DFT (r2SCAN) run on monoclinic hafnium oxide, Br replacing O, charge +1, on the O site with 3 Hf at 2.04 to 2.14 Å, atom: Hf with 6 O at 2.03 to 2.23 Å and 1 Br at 2.69 Å, 2.7 Å from the defect finished: Hf Bader charge q (ground state) = 2.60 e, Bader charge difference Δq of Hf (defective minus pristine crystal) = -0.05 e